Computed values

With PBEsol0, we obtain for AsGa3P2 [#31] a calculated width of the largest electronic gap close to EF of 2.622 eV and a calculated E_LUMO − E_HOMO of 2.622 eV. With HSE, we obtain for the (0001) surface plane of calcium indium nitride (Ca3InN3) [#176] (5.0 Å thick film) a surface energy σ of 0.6 J m-2. With r²SCAN, we obtain for Zr3Re8Al [P3m1] a DOS within ~0.4 eV of EF of 0.700 states/eV per atom. With MACE-MPA-0 (machine-learned potential), we obtain for neutral Au_Pt (site 3 of 3) in La-Pt-Au compound La4Pt3Au [#25] (32-atom cell, chemical potentials of the pure elements) an E_f of 0.7 eV.